Calculated properties

Co3Si (Fm-3m, #225), aluminum-on-silicon substitution (Al_Si), 1 in 8; DFT (r2SCAN); substitution energy: -0.16 eV
Pb8S5Se3 (Cm, #8); r2SCAN+rVV10; calculated widest gap near the Fermi level: 0.564 eV; calculated gap between filled and empty levels: 0.564 eV
AcNa2S4Y (P2/m, #10), arsenic-on-sulfur substitution (As_S) (next to 2 Ac, 3 Na and 1 Y), 1 in 16; r2SCAN+D3(BJ)-ATM (remark: doubtful: differences from other cells or methods may come from unequal k-meshes, smearings or other settings); largest spin moment on one atom: 0.559 μB
As4AuCu3Sr2 (P-4m2, #115); HISS; density of states within about 0.4 eV of the Fermi level: 0.266 states/eV per atom
Co5CuTi4(101) surface (P4/mmm, #123), 8.7 Å film; DFT (PBEsol); net magnetic moment: 0.19 μB/atom
GaRu2V2(001) surface (Cmcm, #63), 8.3 Å film; hybrid DFT (HSE06); density of states within about 0.2 eV of the Fermi level: 0.473 states/eV per atom
scheelite-type IO4Rb(001) surface, 9.7 Å film; DFT (r2SCAN) (remark: doubtful: two programs disagree under PBEsol); calculated band gap: 3.41 eV
HfIn2O7Si (Cm, #8); SevenNet-l3i5+D3(BJ) (machine-learned potential); lowest optical phonon at the zone centre (negative if imaginary): 69.94 cm⁻¹
NiSbTe (P2_13, #198); N12; density of states within about 0.4 eV of the Fermi level: 0.492 states/eV per atom
KNaBeGeCl6 (R3); MACE-MPA-0 (machine-learned potential); formation energy: -1.55 eV/atom
Nb7O9Sr (P4/mmm, #123), neutral oxygen vacancy (V_O) (site 2 of 4), 34-atom cell, from the pure elements; MACE-MPA-0 (machine-learned potential); formation energy: 5.93 eV
I6LaNaTl2 (R3, #146), cadmium-on-sodium substitution (Cd_Na), 1 in 4; DFT (r2SCAN) (remark: doubtful: a missing or small moment may come from starting with too little spin, or none); calculated widest gap near the Fermi level: 2.096 eV; calculated gap between filled and empty levels: 0.000 eV
AlC2Zr5 (P-6m2, #187); DFT (r2SCAN); lattice constant a: 3.305 Å; lattice constant c: 15.31 Å
MoRh3Zn2 (P4/mmm), (101) surface, 5.4 Å film; DFT (LDA); density of states within about 0.2 eV of the Fermi level: 0.707 states/eV per atom
ZrCo2Al (Fm-3m), (110) surface, 8.5 Å film; hybrid DFT (HSE06) (remark: doubtful); work function: 3.78 eV
VRuMo2O10 (P4), neutral O vacancy (next to 1 V), 28-atom cell; DFT (r2SCAN); density of states within about 0.4 eV of the Fermi level: 0.174 states/eV per atom; largest spin moment on one atom: 1.427 μB
Sc2NiAl (P4/mmm), (110) surface, 6.8 Å film; hybrid DFT (HSE06); calculated band gap: 0.00 eV
Co2PdSe12Ta4, neutral selenium vacancy (V_Se) (site 6 of 6) in a sheet, 38-atom cell, from the pure elements; DFT (PBEsol); formation energy: 2.40 eV
Ta5RhPt4 (P4/mmm), (101) surface, 11.1 Å film; r2SCAN+SOC; density of states within about 0.2 eV of the Fermi level: 0.824 states/eV per atom
perovskite cesium calcium hydride (Pm-3m, #221), neutral calcium vacancy (V_Ca), 40-atom cell; DFT (r2SCAN); net spin moment of the cell: 2 μB; largest spin moment on one atom: 0.128 μB
MnPd6V2 (C2/m, #12); DFT (PBEsol) (remark: doubtful); net magnetic moment: 0.26 μB/atom
Al3Fe2Si (Fd-3m, #227), nickel-on-silicon substitution (Ni_Si), 1 in 4; hybrid DFT (HSE06); density of states within about 0.4 eV of the Fermi level: 0.341 states/eV per atom
Ga4Nb2Ti (I4/mmm, #139), vanadium-on-titanium substitution, 1 in 4; DFT (r2SCAN); substitution energy: 1.15 eV
Al2MgSe4 (R-3m, #166); HLE17; hole mass (harmonic mean over directions): 1.040 m_e
AsIn4P3(11-20) surface (P3m1, #156), 10.5 Å film; hybrid DFT (HSE06); mean distance to the nearest neighbour: 2.540 Å; distance between the film's outermost nuclei: 9.099 Å; shortest distance between two atoms: 2.484 Å
Fe4Hf5Ta (P4/mmm, #123); BEEF-vdW; calculated band gap: 0.00 eV
Cl8CrLi5 (Cmmm, #65), neutral chlorine vacancy (V_Cl) (next to 5 Li), 28-atom cell, from the pure elements; DFT (LDA); formation energy: 3.54 eV
GeIO6Rb (P312, #149), neutral argon at an interstitial site (Ar_i), 27-atom cell, from the pure elements; r2SCAN+SOC; formation energy: 1.09 eV
Y3RhIn2Al3 (P-62m), (10-10) surface, 6.2 Å film; DFT (r2SCAN); work function: 3.36 eV
CrB-type YSi (Cmcm), Hf substituting for Y, 1 in 16; DFT (r2SCAN); density of states within about 0.4 eV of the Fermi level: 0.480 states/eV per atom
zirconium monosulfide(100) surface (P4/nmm, #129), 12.5 Å film; MS1; calculated band gap: 0.00 eV; vs observed: bulk ZrS (NaCl type, Fm-3m): band gap = 0 eV (a metal, no gap)
Pd2Pt5Sc (I4/mmm, #139), neutral scandium vacancy (V_Sc), 32-atom cell; r2SCAN+SOC; density of states within about 0.4 eV of the Fermi level: 0.946 states/eV per atom